Calculated properties

r2SCAN run on Ti2ZrScP2 (space group I4mm) finished: a-axis lattice constant = 3.707 Å, length of lattice vector c = 14.42 Å, mass per unit volume = 4.924 g/cm3, average nearest-neighbour interatomic distance = 2.656 Å, separation of the closest pair of atoms = 2.621 Å
r2SCAN run on Sn2AlPd6 (space group P-62m), Zn_Sn, 16.7% Zn-doped finished: a-axis lattice constant = 7.204 Å, length of lattice vector c = 3.176 Å, ⟨d⟩ from the doped site to its 9 NNs = 2.695 Å, relative change in volume per atom = -2.626 %
rVV10 run on Al3IrCa3Si2 (space group P-62m) finished: V/N = 20.1 Å3/atom
PBEsol run on YScPd2 (space group Fm-3m), (110) surface, 9.5 Å film finished: vacuum work function = 3.28 eV
WC run on V5Ga3 (space group I-4m2), neutral H interstitial, 32-atom cell finished: density of states within about 0.4 eV of the Fermi energy = 0.761 states/eV per atom
r2SCAN run on Mn3SiGe (space group R-3m) finished: V/N = 14.4 Å3/atom
HSE06 run on TiRhSi (space group Pnma), (100) surface, 12.4 Å film finished: calculated band gap = 0.00 eV
r2SCAN run on MnCoPtGa, (110) film, about 8 Å thick, with Ir for the outermost Co finished: density of states within about 0.2 eV of the Fermi energy = 0.444 states/eV per atom, spin polarization P close to the Fermi level = -13.80 %, maximum spin magnetic moment on a single atom = 4.096 μ_B
r2SCAN run on Ag4RhSc5 (space group P4/mmm), (101) surface, 9.7 Å thick film finished: surface formation energy = 1.45 J/m2
r2SCAN run on SnAg2La (space group P63/mmc) finished: V/N = 24.2 Å3/atom
LDA run on MnRb3H5 (space group I4/mcm), neutral Va_Mn, pure-element reservoirs, 36-atom supercell (remark: not the ground state; doubtful: it includes the strain energy of another functional's geometry) finished: formation enthalpy = -0.64 eV
rev-vdW-DF2 run on W2Re3S6Se4 (space group Cm) finished: V/N = 18.9 Å3/atom
PET-OMAD-S (machine-learned potential) run on Ir2TiCaGe (space group I-4m2), neutral Va_Ti, pure-element reservoirs, 25-atom supercell finished: formation enthalpy = 2.54 eV
PET-OMat-S (machine-learned potential) run on Pd3PtGe2Si2 (space group P4mm) finished: V/N = 15.4 Å3/atom
HISS run on MoTaN (space group Cm), C_N, substitution level 1/12 finished: density of states within about 0.4 eV of the Fermi energy = 0.443 states/eV per atom
HSE06 run on θ-CuAl2, Sb_Al, 25% Sb-doped finished: density of states within about 0.4 eV of the Fermi energy = 0.267 states/eV per atom
r2SCAN run on Ni5Ir (space group C2/m), (110) surface, 12.8 Å thick film (remark: doubtful) finished: surface formation energy = 2.46 J/m2
r2SCAN run on Sc4TiN5 (space group I4/mmm), (110) surface, 4.4 Å film finished: density of states within about 0.2 eV of the Fermi energy = 0.196 states/eV per atom
LDA run on Na3BiO4 (space group P2/c), (110) surface, 8.5 Å film (remark: doubtful: the cell's symmetry or starting geometry may have kept it from a lower structure) finished: ionization potential (IP) = 4.60 eV
EV93 run on Bi3In4Au4Sb (space group Cm) finished: density of states within about 0.4 eV of the Fermi energy = 0.409 states/eV per atom
PBEsol run on Os2NpSi2 (space group I4/mmm) finished: a-axis lattice constant = 4.109 Å, length of lattice vector c = 9.618 Å
PBEsol+DMFT run on NbVO4 (space group C2/m), (110) surface, 3.7 Å thick film finished: largest local d moment surviving at long times in the paramagnet = 1.942 μ_B, largest instantaneous d-electron local moment = 2.145 μ_B
LDA run on Rh25Zr2 (space group R-3m), large pair separation (remark: doubtful: it includes the strain energy of another functional's geometry) finished: pair interaction energy E_int (negative values indicate attraction) = 0.096 eV
LDA run on HgCu2SiSe2Te2 (space group Fmm2), (110) surface, 5.9 Å thick film finished: electron affinity = 5.13 eV
LDA run on wurtzite-stannite ZnCu2SiSe4, Fe_Zn, substitution level 1/4 (remark: doubtful: it includes the strain energy of another functional's geometry) finished: energy of substitution = 1.77 eV
TASK run on SrBaSe2O8 (space group R-3) finished: calculated maximum gap around the Fermi energy = 6.163 eV, calculated HOMO-LUMO gap = 6.163 eV
r2SCAN run on Al3Zr5N (space group P63/mcm) finished: a-axis lattice constant = 8.219 Å, length of lattice vector c = 5.654 Å
r2SCAN+rVV10+SOC run on La2CoAl8 (space group P4/mmm) finished: density of states within about 0.4 eV of the Fermi energy = 0.328 states/eV per atom
r2SCAN+D3(BJ)-ATM run on Zn3CdS3Se (space group P3m1), Ga_Cd (next to 4 S), substitution level 1/8 finished: energy of substitution = 1.18 eV
r2SCAN run on Zn6S5Se (space group P31m), (10-10) surface, 17.2 Å thick film finished: surface formation energy = 0.49 J/m2
PET-MAD-S 1.6 (machine-learned potential) run on AlSc2Y (space group P4/mmm), La_Y, substitution level 1/8 finished: energy of substitution = 0.27 eV
MACE-MPA-0 (machine-learned potential) run on Sc4Fe2SiGe3 (space group Cm) finished: Voigt–Reuss–Hill shear modulus = 49.79 GPa, Young's modulus E in the Hill approximation = 126.4 GPa, Γ-point frequency of the computational cell's topmost phonon branch = 310.0 1/cm, enthalpy of mixing ΔH_mix from the Immm end members FeSc2Si2 and FeSc2Ge2 = 10.36 meV/atom, ν_VRH = 0.269, longitudinal wave velocity of the polycrystalline aggregate = 5.493 km/s